Calculated properties

[LAK on r2SCAN geometries] amorphous In-Ga-Zn oxide (In:Ga:Zn = 5:1:6), O atom (bonded to 3 In and 1 Zn; 3.26 Å from the defect) at an O vacancy (charge 0; the missing O was bonded to 3 In and 1 Zn; nearest metals Zn at 1.6 Å, In at 2.1 Å, In at 2.3 Å, In at 2.8 Å and In at 2.9 Å) (remark: such values missed their lab check; a learned potential made the glass): ¹⁷O QCC (C_Q) = -1.72 MHz
[HSE] vacant O site with NH introduced, near the interface of amorphous HfO2 on amorphous In2O3, z = 2.0 Å into amorphous HfO2, with z = 0 at interface 1 (remark: one site in one model; the passivant doesn't stay bonded at the defect; this method missed its lab check): isotropic N-14 hyperfine coupling constant of the atom with the largest spin density, charge state +5 = 29.6 MHz
[HSE06-D3(BJ)//r2SCAN+rVV10] CaO(100) at zero adsorbate coverage, reaction Ca* + 2 Htfac(g) → Ca vacancy holding 2 H + Ca(tfac)2(g) (tfac = trifluoroacetylacetonate) at a top Ca atom (originally bonded to 5 O), cell area 1.37 nm² (remark: r2SCAN+rVV10 missed its lab check on which materials etch): energy of the overall reaction per atom removed = -0.53 eV
[r2SCAN+rVV10] diamond(100)-2×1 with two H per surface dimer, one on each atom, etch step (*C)2(*CH)CH + H(g) → (*C)(*CH)CH2 + *C• (H• breaking the C-C back bond), cell area 1.01 nm² (remark: not checked against measurements): E_ads before reaction (negative = bound) = -0.09 eV, ΔE from the separated reactants to the product = 0.51 eV
[LAK on r2SCAN geometries] amorphous indium-zinc oxide (1:2 In:Zn), In atom (bonded to 6 O at 2.10 to 2.34 Å), quenched structure 5, no defects (remark: such values missed their lab check, which had only other elements; a learned potential made the glass): ¹¹⁵In NQCC (C_Q) = 186 MHz
[rev-vdW-DF2] solid Hf(C17H29)(C7H7) (C17H29 has SMILES CC(C)(C)c1cc(C(C)(C)C)[c-](C(C)(C)C)c1, C7H7 has SMILES C1=CC=C[CH-]C=C1), molecular crystal, space group P21/c, Z = 4 in the primitive cell, hypothetical structure based on the Zr analogue (remark: this method missed its lab check on differences between like compounds; this functional's sublimation energies depend on the pseudopotentials): energy of sublimation in the static-lattice approximation = 132.9 kJ mol⁻¹, ΔH_subl at 298 K (est., static energy less 2RT) = 128.0 kJ mol⁻¹, rigid-molecule static sublimation energy (in-crystal molecular geometry) = 138.4 kJ mol⁻¹, molecular relaxation energy (gas-phase minimum minus isolated molecule at its crystal geometry) = -5.5 kJ mol⁻¹
[LAK ΔSCF on r2SCAN geometries] Mo(110)/a-Al2O3/Mo(110) MIM structure with 6.2 added oxygen atoms per nm², O atom (bonded to 3 Al at 1.76 to 1.94 Å; 2.7 Å from the defect's centre; 3.6 Å into the amorphous Al2O3 from the electrode's outer plane) at interstitial Cl (2.2 Å into the amorphous Al2O3 from the electrode's outer plane) in a stack (remark: atoms' shifts narrowly missed their lab check; one small model of the interface; the stack has a lower, rebuilt form; includes a wider rearrangement of the stack): O 1s chemical shift relative to the same atom in the absence of the defect = -0.89 eV
[LAK on r2SCAN geometries] In2O3 (space group Ia-3) with 6.25% of the In atoms replaced by Ce (1.9×10²¹ cm⁻³), ordered array of neutral impurities, 6 nearest-neighbor O, pure host's r2SCAN lattice, local symmetry 2, spin-orbit coupling neglected (remark: not checked against measurements; another form is close in energy, and other methods may prefer it; dopant states pin the Fermi level, so the carrier count is an estimate): penetration of the Fermi level into the rigid conduction band of the undoped host filled with as many electrons = 0.928 eV, rigid-band density of states at the Fermi level of the undoped host at the same electron concentration = 1.2e+21 per eV per cm³
[PBEsol ΔSCF on r2SCAN+rVV10 geometries] (101)-oriented α-cristobalite SiO2 with a single-silanol surface concentration of 4.9 × 10¹⁴ cm⁻², Sb atom (in I2Sb; bonded to 2 I, and to O of the surface) of the adsorbed product of the step O-H* + SbI3 → O-SbI2* + HI, θ = 0.61 nm⁻² (remark: not checked against measurements; the product may have lower forms; less sure, as electrons probably drifted into a level that the hole pulls down): antimony 3d5/2 core-electron binding energy shift (ΔCEBE) from Sb bonded to 3 I in gaseous SbI3 = -0.40 eV
[r2SCAN+rVV10//rev-vdW-DF2] reaction TiI4* + H* → TiI3* + HI* on Al-terminated γ-TiAl(110) precovered with 8.8 H per nm², A = 1.37 nm² (remark: the same calculation in rev-vdW-DF2 missed its lab check on clean surfaces' barriers; the energy of spin polarization is rev-vdW-DF2's; the barrier may be too high, as the path starts above the reactants' lowest state; the layer rearranges into a higher form than its reference, and a lower one may exist; the path's real top is probably higher; only an estimate, as no saddle converged; the slab's lower magnetic state isn't used): E_act vs. separately adsorbed reactants = 2.89 eV
[r²SCAN] Rh (space group Fm-3m), cleavage through a sheet of W on Rh sites in the (111) plane, 4.0 W per nm² or 1 per 4 primitive cells of the plane, neutral cell, cut between atomic planes 2.19 Å apart, with W on the relaxed surface after cleaving (remark: r2SCAN probably overstates the clean faces' magnetism): partial charge on tungsten from Bader analysis = 0.97 e, minimum W-Rh distance = 2.558 Å, height h_W above the highest host surface atom = -0.12 Å
[rev-vdW-DF2//r2SCAN+rVV10] F-Si(100) surface (2×1, 1 F on each dimer atom), etch step F2(g) → 2 F (together on the site's own Sn), with the surface's Si-Sn parted, and Si-F formed, and Sn-F parted (the first reaction of F2 near the Sn-Si dimer bond of (*Si)2(*SiF)SnF; Sn in place of the reacting Si atom), in-plane cell area of 1.18 nm² (remark: not checked against measurements): adsorption energy E_ads before reaction (negative = exothermic) = -0.14 eV, reaction energy ΔEr (product relative to isolated reactants) = -6.13 eV